First-principles data

* Zr2SSe2Te (P3m1): BEEF-vdW mean density of states in a window of roughly ±0.2 eV centred on EF 0.198 states/eV per atom
* hexagonal VSe (No. 194), -2.4% biaxial strain in the (0001) plane, other dimensions held: LDA (remark: not the ground state) mean density of states in a window of roughly ±0.2 eV centred on EF 1.256 states/eV per atom, mean carrier speed at the Fermi energy 2.121 10⁵ m/s, spin polarization ratio near the Fermi energy 38.55 %, largest on-site spin moment 1.367 Bohr magnetons, strain energy per atom 7.318 meV per atom, ⟨σ∥⟩ (tension positive) -2.183 GPa
* orthorhombic MgYGaSn (No. 47): r2SCAN mean density of states in a window of roughly ±0.2 eV centred on EF 0.387 states/eV per atom, mean carrier speed at the Fermi energy 7.354 10⁵ m/s, polarization-averaged intraband plasma energy 5.853 eV, product of resistivity and electron mean free path, averaged over directions 13.55 10⁻¹⁶ Ω m²
* ReMoB2 (Amm2): LDA mean density of states in a window of roughly ±0.2 eV centred on EF 0.453 states/eV per atom, mean carrier speed at the Fermi energy 6.012 10⁵ m/s
* tetragonal HfInZn (No. 129): revTPSS mean density of states in a window of roughly ±0.2 eV centred on EF 0.546 states/eV per atom
* ε-Ag3Sn (No. 59), +2% biaxial strain in the (001) plane, other dimensions held: SCAN+rVV10 mean density of states in a window of roughly ±0.2 eV centred on EF 0.248 states/eV per atom, strain energy per atom 10.07 meV per atom, ⟨σ∥⟩ (tension positive) 3.890 GPa
* VTiSiGe3 (C2): rev-vdW-DF2 mean density of states in a window of roughly ±0.2 eV centred on EF 0.412 states/eV per atom
* Zr6CoIn2 (P-62m): r2SCAN mean density of states in a window of roughly ±0.2 eV centred on EF 1.209 states/eV per atom
* orthorhombic Nb5Ni (No. 65), +2% biaxial strain in the (001) plane, other dimensions held: PBEsol mean density of states in a window of roughly ±0.2 eV centred on EF 1.046 states/eV per atom, strain energy per atom 16.69 meV per atom, ⟨σ∥⟩ (tension positive) 7.692 GPa
* rhombohedral Na3CdF6 (No. 146): PBEsol (remark: doubtful: the average over energy may be far from the value at the Fermi level itself, and can even change the other way) mean density of states in a window of roughly ±0.2 eV centred on EF 1.038 states/eV per atom
* tetragonal Pt2CoAl3 (No. 123), -0.75% uniaxial strain along [110]: PBEsol mean density of states in a window of roughly ±0.2 eV centred on EF 0.488 states/eV per atom, strain energy per atom 0.253 meV per atom, uniaxial normal stress (compression negative) -1.274 GPa
* orthorhombic In2B3P2Sb3 (No. 44): r²SCAN+SOC (remark: doubtful) mean density of states in a window of roughly ±0.2 eV centred on EF 0.154 states/eV per atom
* ScCdGa (P-6m2): r2SCAN mean density of states in a window of roughly ±0.2 eV centred on EF 0.609 states/eV per atom, mean carrier speed at the Fermi energy 5.001 10⁵ m/s, polarization-averaged intraband plasma energy 4.786 eV, unscreened plasma energy in the basal plane 4.537 eV, free-carrier plasma energy in the c direction 5.247 eV, product of resistivity and electron mean free path, averaged over directions 12.50 10⁻¹⁶ Ω m²
* NbF2Cl2 (P2/c), at 4.5 GPa: rVV10 mean density of states in a window of roughly ±0.2 eV centred on EF 1.032 states/eV per atom
* tetragonal MoPt3Zn2 (No. 123): PBEsol mean density of states in a window of roughly ±0.2 eV centred on EF 0.450 states/eV per atom, isotropic shear modulus μ (Hill approximation) 96.67 GPa, polycrystalline Young's modulus (Hill) 253.8 GPa, c11 430.4 GPa, c12 86.20 GPa, c13 177.5 GPa
* InGaBi2 (Pmm2): PBEsol mean density of states in a window of roughly ±0.2 eV centred on EF 0.472 states/eV per atom
* tetragonal Nb3In (No. 123): r2SCAN (remark: doubtful) mean density of states in a window of roughly ±0.2 eV centred on EF 0.605 states/eV per atom, mean carrier speed at the Fermi energy 3.111 10⁵ m/s
* tetragonal Pt6GaGe (No. 121): LDA mean density of states in a window of roughly ±0.2 eV centred on EF 0.542 states/eV per atom
* CuNi4AlP (P4/mmm): PBEsol mean density of states in a window of roughly ±0.2 eV centred on EF 0.496 states/eV per atom, isotropic shear modulus μ (Hill approximation) 81.97 GPa, polycrystalline Young's modulus (Hill) 215.9 GPa, c11 285.1 GPa, c12 155.7 GPa, c13 149.4 GPa
* hexagonal Zr2CSb (No. 194): HISS mean density of states in a window of roughly ±0.2 eV centred on EF 0.406 states/eV per atom
* TiPt2Ge3 (Pm), on the lattice of HfPt2Ge3: r2SCAN mean density of states in a window of roughly ±0.2 eV centred on EF 0.649 states/eV per atom, polarization-averaged intraband plasma energy 3.276 eV, product of resistivity and electron mean free path, averaged over directions 17.87 10⁻¹⁶ Ω m²
* tetragonal Ag2Cu5Al (No. 139), on the lattice of Ag2Zn5Al: r²SCAN+SOC mean density of states in a window of roughly ±0.2 eV centred on EF 0.255 states/eV per atom
* tetragonal InSc2Zr (No. 123): WC mean density of states in a window of roughly ±0.2 eV centred on EF 0.966 states/eV per atom, mean carrier speed at the Fermi energy 2.790 10⁵ m/s
* tetragonal TiZrGe2As2 (No. 99): OFR2 mean density of states in a window of roughly ±0.2 eV centred on EF 0.366 states/eV per atom